Simulation summary

formula, space group, system, theory, remark, width-normalised ballistic conductance for a chemical potential shift of -0.2 eV [G₀/nm], width-normalised ballistic conductance for a chemical potential shift of -0.1 eV [G₀/nm], width-normalised ballistic conductance for a chemical potential shift of +0.1 eV [G₀/nm], width-normalised ballistic conductance for a chemical potential shift of +0.2 eV [G₀/nm]
orthorhombic Cu₃Al, Pmmn, "unsupported (100) film with a thickness of 0.84 nm, made, a shorter than b, 4 atomic layers, 300 K, current along [010]", DFT (r2SCAN), not checked against measurements, 10.5, 9.79, 10.1, 10.3